Simulation summary

We ran rev-vdW-DF2 on Al(N(CH3)2)I* on Al-terminated Al3Ti(110) and found that its shortest adsorbate-to-substrate Al–Ti bond distance is 2.60 Å, its shortest Al(adsorbate)–Al(surface) bond length is 2.76 Å, its shortest adsorbate-to-substrate N–Al bond distance is 2.05 Å, its d(Al–N) in the adsorbate is 1.96 Å, its d(C–N) in the adsorbate is 1.48 Å and its d(Al–I) in the adsorbate is 2.60 Å.
We ran harmonic transition-state theory on rev-vdW-DF2 on the dissociation of adsorbed CH3NHCCH2 into adsorbed CH2CNHCH2 and H on Co(0001) (remark: this method missed its lab check on barriers) and found that its log10(kf/s⁻¹) at 200 °C is 4.8, its log10(kf/s⁻¹) at 300 °C is 6.2, its log10(kf/s⁻¹) at 400 °C is 7.2 and its log10 kb (s⁻¹ per site, unit coverages) at 300 °C is 5.2.
We ran CCSD(T)//ωB97X-D3(BJ) on the gas-phase dissociative electron attachment e⁻ + GaHMe → GaH + CH3⁻ (remark: not checked against measurements) and found that its thermochemical onset at 0 K is 1.36 eV.
When the gas-phase dissociative ionization e⁻ + InMe2(vinyl) → InMe2 + C2H3⁺ + 2 e⁻ is calculated with r²SCAN-D4//ωB97X-D3(BJ) (remark: not checked against measurements), the thermochemical onset at 0 K is 11.52 eV.
We ran rev-vdW-DF2 with spin-orbit coupling on a 4-layer stack of H-MoTe2 in AbA BcB CaC AcA stacking (sites labeled bottom to top, uppercase for anions and lowercase for cations) (remark: not checked against measurements) and found that its atom-averaged electrostatic potential of layer 2 minus that of layer 1 (counting from the bottom) is -49.7 mV, its atom-averaged electrostatic potential of layer 3 minus that of layer 2 (counting from the bottom) is -57.4 mV and its atom-averaged electrostatic potential of layer 4 minus that of layer 3 (counting from the bottom) is -10.3 mV.
We ran RPBE on interstitial F at the Si-terminated CoSi2(111)–N-terminated WC-type TaN(0001) coincidence boundary (1 solute per 0.86 nm², 7:12 surface unit cell match, twist angle 10.9°, TaN strain -2.2% and -2.2%) (remark: the same calculation in r2SCAN missed its lab check; an idealized interface, with no sites tried inside the TaN; a lower structure may exist; the clean interface may be only metastable; the fracture surfaces are metastable; the conductor would break within itself first) and found that its free-surface minus interface segregation energy per solute atom (Rice-Wang, negative = embrittling), with the solute on the CoSi2 fracture surface is -1.38 eV.
We ran scalar-relativistic PBE0 on the Tl + Pb system (two neutral atoms in free space) (lowest electronic state found, head-on collision, vs. center-of-mass energy) (remark: not checked against measurements; lacks spin-orbit coupling, which matters here) and found that its r_min at 1 eV is 2.225 Å, its r_min at 3 eV is 2.093 Å, its r_min at 10 eV is 1.864 Å, its r_min at 30 eV is 1.618 Å and its r_min at 100 eV is 1.337 Å.
When the SnBr3 + Br⁻ channel of DEA to gaseous SnBr4 is calculated with PBE0-D3(BJ)//ωB97X-D3(BJ) (remark: not checked against measurements), the thermochemical onset at 0 K is -0.36 eV.
We ran r²SCAN ΔSCF on r²SCAN+rVV10 geometries on a C atom (in C2H7Si; bonded to 3 H and Si; one of 2 alike) of the adsorbed product of the step O-SiMe2(NMe2)* → O-SiHMe2* + MeN=CH2 (earlier: SiMe2(NMe2)2 binds at O-H and loses NMe2 as HNMe2) on (101) face of alpha-cristobalite SiO2 carrying 4.9 hydroxyls per square nanometre as single silanols (adsorbed at a surface density of 0.61 × 10¹⁴ per cm²) (remark: not checked against measurements; the product may have lower forms) and found that its change in C 1s binding energy from that of C bonded to one Si and 3 H in bis(dimethylamino)dimethylsilane vapour is 0.30 eV, its initial-state shift ΔE_init(C 1s) relative to C bonded to 3 H and Si in a free SiMe2(NMe2)2 molecule is 0.69 eV and its C 1s ΔEB, final-state part (ref. C bonded to 3 H and 1 Si in SiMe2(NMe2)2 gas) is -0.39 eV.
When GaAs (gallium arsenide) (calculated under the RTA at a temperature of 300 K) is calculated with PBEsol (partly with r²SCAN force constants) + Boltzmann transport (3- and 4-phonon and isotope scattering), the frequency up to which the spectral thermal conductivity integrates to 10% of κ_lat is 0.52 THz, the frequency up to which the spectral thermal conductivity integrates to 50% of κ_lat is 1.6 THz and the frequency up to which the spectral thermal conductivity integrates to 90% of κ_lat is 3.6 THz.
We ran ωB97M-V//ωB97X-D3(BJ) on the homogeneous gas reaction in which Co(CO)3 oxidatively adds N2H4 to afford Co(NH2)2(CO)3 (remark: this method missed its lab check on activation energies) and found that its enthalpic barrier at 298 K from infinitely separated reactants along the doublet reaction path is 100.7 kJ/mol.
We ran r²SCAN ΔSCF on a pair made of an O-site vacancy and Ti on the Hf site in monoclinic hafnium oxide (charge +2, on the O site with 3 Hf at 2.04 to 2.14 Å, atom: Ti with 6 O at 1.90 to 2.24 Å, part of the defect) (remark: such values missed their lab check, which had only other elements) and found that its Ti 2p XPS chemical shift vs. Ti on the Hf site (q = 0) is 0.42 eV, its initial-state component of the Ti 2p XPS chemical shift, referenced to titanium substituting for hafnium in the 0 charge state is 0.35 eV and its Ti 2p XPS shift due to final-state effects (referenced to titanium substituting for hafnium in the 0 charge state) is 0.07 eV.